DFT results

Formula & Case & Method & Remark & Result \\
\hline
an O vacancy with added S near the interface of amorphous HfO2 on amorphous SiO2 & 0.3 Å into the amorphous HfO2 from interface 1 & DFT-r2SCAN & one site in one model; a lower structure may be missing; not checked against measurements & passivation energy E$_{pass}$ (orthorhombic S$_8$ reference, negative = exothermic) at midgap Fermi level of amorphous HfO$_2$ -1.78 eV; ΔE$_{rxn}$ for passivation from H$_2$S releasing H$_2$ (exothermic negative), at mid-gap E$_F$ of amorphous HfO$_2$ -1.50 eV \\
an O vacancy with added S near the interface of amorphous SiO2 on amorphous InGaZnO4 & 0.3 Å into the amorphous SiO2 from interface 1 & DFT-HSE06 & one site in one model; a nearby site is lower; a lower state of another sort isn't counted; includes a wider rearrangement of the stack; its depth differs with its charge; not checked against measurements & passivation energy E$_{pass}$ (orthorhombic S$_8$ reference, negative = exothermic) at midgap Fermi level of amorphous InGaZnO$_4$ 0.81 eV; ΔE$_{rxn}$ for passivation from H$_2$S releasing H$_2$ (exothermic negative), at mid-gap E$_F$ of amorphous InGaZnO$_4$ 1.24 eV \\